formula	symmetry	system	functional	remark	result
cleavage of adsorbed AlH₂(hfac) into surface-bound AlH₂ and hexafluoroacetylacetonate fragments on Cu(111)	-	hfac: hexafluoroacetylacetonate	rev-vdW-DF2	this method puts whole depositions too far uphill; a bond is so stretched that an adsorbate may be little more than its pieces	ΔE_rxn (species adsorbed separately) 1.74 eV
3C-silicon carbide	F4̄3m	complex of a nitrogen substitutional on carbon and a silicon monovacancy (N(C)–V(Si)), 3C polytype, charge -1, spin 1, about C3v symmetry, nucleus: Si with 4 C at 1.83 to 1.91 Å, 1.83 Å from the atom with the most spin, mean of 6 alike	HSE06	-	Voronoi spin population of the atom 0.009 electrons; integrated s spin density inside the atomic PAW sphere -0.002 electrons; net p-electron spin within the atom's projector augmented-wave sphere -0.005 electrons; atomic d spin population ρ_d (PAW sphere) 0.009 electrons